Computed values

Compound; Symmetry; Case; Method; Electron work function [eV]
CaAu2AgAl2; P-3m1; (11-20) surface, 6.6 Å film; HSE; 4.17
Co2NiGa3 (110) surface; No. 123; d_slab = 3.9 Å; HSE; 4.51